Computed values

According to r2SCAN+rVV10, C₇H₁₁MnN₂O₄P (P2₁) has a slope of ln(magnetic moment) vs. ln(volume) of -0.01 and a bulk modulus of 21.6 GPa.
According to r²SCAN, Gd₂Co₃Si₅ (Ibam) has a slope of ln(magnetic moment) vs. ln(volume) of 0.25 and a bulk modulus of 144 GPa.
At the r2SCAN+U level, Ni₂CoO₄ spinel (Fd3̄m) shows a slope of ln(magnetic moment) vs. ln(volume) of 0.23 and a bulk modulus of 192 GPa.
At the r²SCAN level, FeRh₄Zn₂Ge (P4/mmm) shows a slope of ln(magnetic moment) vs. ln(volume) of 0.35 and a bulk modulus of 212 GPa.
At the r²SCAN level, Sc₅MnIr₆ (Immm) shows a slope of ln(magnetic moment) vs. ln(volume) of 0.50 and a bulk modulus of 183 GPa.
At the r²SCAN level, CeAuIn (P-62m) shows a slope of ln(magnetic moment) vs. ln(volume) of 0.23 and a bulk modulus of 77.8 GPa.
According to r²SCAN, Sc2FeAl (P4/mmm) has a slope of ln(magnetic moment) vs. ln(volume) of 1.41 and a bulk modulus of 76.0 GPa.
According to r²SCAN, Fe₂ZnAl (P4/mmm) has a slope of ln(magnetic moment) vs. ln(volume) of 0.70 and a bulk modulus of 137 GPa.